Calculated properties

According to PBE0-D3(BJ), gaseous MoHCl3(thf)2 (thf: tetrahydrofuran) has a Mo-H bond length (central atom to ligand) of 1.675 angstrom, a shortest Mo-Cl distance, centre to ligand of 2.297 angstrom, a d$_{max}$(Mo-Cl), center to ligand of 2.325 angstrom, a shortest Mo-O distance, centre to ligand of 2.259 angstrom, a d$_{max}$(Mo-O), center to ligand of 2.271 angstrom and a central Mo atomic charge from intrinsic atomic orbitals of 1.13 e. At the ωB97X-D3(BJ) level, the gas-phase ligand exchange MoF6 + Si2H6 → MoHF5 + SiH3SiH2F shows a new Mo–H bond length in the first product of 1.65 angstrom, a MBO of the newly formed Mo–H bond in product 1 of 0.92, a first product's Hirshfeld charge on molybdenum of 1.06 e, a r_Si–F (new bond in product 2) of 1.61 angstrom, a Mayer's bond order for the new silicon-fluorine bond in the second-listed product of 1.06 and a reaction-site Si charge in product 2 (Hirshfeld partitioning) of 0.33 e. At the ωB97X-D3(BJ) level, the reactant complex of the gas-phase abstraction MoH2Cp2 + OH → MoHCp2 + H2O (doublet state) shows a molybdenum–hydrogen distance for the bond that the reaction cleaves of 1.67 angstrom, a Mo-H Mayer bond order (bond broken by the reaction) of 0.85, a distance between the O and H atoms that become bonded in the reaction of 2.28 angstrom and a bond order (Mayer) of the O–H bond formed on going from reactants to products of 0.02. According to ωB97X-D3(BJ), gaseous MoH(CO)4⁺ (singlet, cation of: tetracarbonylhydridomolybdenum) has a r(Mo-H) of 1.650 angstrom, a smallest molybdenum–carbon internuclear separation (central atom to ligand) of 1.977 angstrom, a center-to-ligand d$_{max}$(Mo–C) of 2.136 angstrom, a smallest C–Mo–C bond angle of 82 deg, a largest C–Mo–C bond angle of 177 deg and a smallest ∠(C–Mo–H) of 60 deg. At the ωB97X-D3(BJ) level, gaseous MoH(CO) (name: carbonylhydridomolybdenum) shows a r(Mo-H) of 1.808 angstrom, a r(Mo-C) of 2.163 angstrom and a θ(C–Mo–H) of 180 deg. At the ωB97X-D3(BJ) level, the transition state of the gas-phase reaction MoH2Cp2 + C6H5OH → MoH(OC6H5)Cp2 + H2 (singlet path; second reactant: a molecular model of a phenolic hydroxyl; surface modeled: an oxidised carbon mask, or a resist) shows a r(Mo–H) for the bond being broken of 2.35 angstrom, a breaking-bond Mo-H MBO of 0.23, a r(H–O) for the bond being broken of 1.71 angstrom, a breaking-bond H-O MBO of 0.06, a distance between the Mo and O atoms of the bond being made of 2.76 angstrom and a Mayer bond order of the forming Mo-O bond of 0.22. At the ωB97X-D3(BJ) level, gaseous MoHCl3⁺ (doublet, cation of: trichlorohydridomolybdenum) shows a r(Mo-H) of 1.643 angstrom, a smallest molybdenum–chlorine internuclear separation (central atom to ligand) of 2.140 angstrom, a center-to-ligand d$_{max}$(Mo–Cl) of 2.156 angstrom, a smallest Cl–Mo–Cl bond angle of 113 deg, a largest Cl–Mo–Cl bond angle of 128 deg and a smallest ∠(Cl–Mo–H) of 98 deg. At the ωB97X-D3(BJ) level, the gas-phase ligand exchange MoO2Cl2 + AlH(CH3)2 → MoH(O)2Cl + Al(CH3)2Cl shows a new Mo–H bond length in the first product of 1.70 angstrom, a MBO of the newly formed Mo–H bond in product 1 of 0.93, a first product's Hirshfeld charge on molybdenum of 0.86 e, a r_Al–Cl (new bond in product 2) of 2.11 angstrom, a Mayer's bond order for the new aluminum-chlorine bond in the second-listed product of 1.14 and a q$_{Hirshfeld}$(Al) in product 2 of 0.58 e. At the ωB97X-D3(BJ) level, the transition state of the gas-phase ligand exchange MoH2Cp2 + Al(CH3)3 → MoH(CH3)Cp2 + AlH(CH3)2 (on the singlet surface) shows a r(Mo–H) for the bond being broken of 2.55 angstrom, a breaking-bond Mo-H MBO of 0.22, a r(Al–C) for the bond being broken of 2.06 angstrom, a breaking-bond Al-C MBO of 0.79, a distance between the Mo and C atoms of the bond being made of 2.93 angstrom and a Mayer bond order of the forming Mo-C bond of 0.28. According to ωB97X-D3(BJ), the gas-phase reaction MoF6 + SiH(NH2)3 → MoHF5 + SiF(NH2)3 (second reactant: a molecular model of a hydride on nitride; surface modeled: silicon nitride) has a new Mo–H bond length in the first product of 1.65 angstrom, a MBO of the newly formed Mo–H bond in product 1 of 0.92, a first product's Hirshfeld charge on molybdenum of 1.06 e, a r_Si–F (new bond in product 2) of 1.61 angstrom, a Mayer's bond order for the new silicon-fluorine bond in the second-listed product of 1.09 and a q$_{Hirshfeld}$(Si) in product 2 of 0.50 e. According to PBE0-D3(BJ), gaseous MoHI2 has a Mo-H bond length (central atom to ligand) of 1.684 angstrom, a Mo-I bond length (central atom to ligand) of 2.584 angstrom, a central Mo atomic charge from intrinsic atomic orbitals of 0.71 e and a QTAIM charge on the central Mo of 1.13 e. According to ωB97X-D3(BJ), the gas-phase ligand exchange MoO2(acac)2 + AlH3 → MoH(O)2(acac) + AlH2(acac) (acac: acetylacetonate) has a new Mo–H bond length in the first product of 1.70 angstrom, a MBO of the newly formed Mo–H bond in product 1 of 0.92, a first product's Hirshfeld charge on molybdenum of 0.86 e, a r_Al–O (new bond in product 2) of 1.84 angstrom, a Mayer's bond order for the new aluminum-oxygen bond in the second-listed product of 1.38 and a q$_{Hirshfeld}$(Al) in product 2 of 0.41 e.